Within PET-OMat-S+D3(BJ) (machine-learned potential), Ca4SrBaP4 (C2/m) is found to have a volume per atom of 28.8 Å3/atom.
AuAg3TeSe (Cm) was studied in rVV10, where its calculated band gap equals 0.38 eV.
Pb5Se4Te (R-3m) (at 2 gigapascals) was studied in DFT-PBEsol, where its calculated min. direct gap equals 0.153 eV.
Within DFT-r2SCAN, Ca2Li2Br3Cl3 (P1) is found to have a highest phonon frequency at q = 0 for the cell used in the calculation of 294.1 cm^-1 and a mixing energy relative to LiCaCl3 and LiCaBr3 in the R3c structure of 4.965 meV atom⁻¹.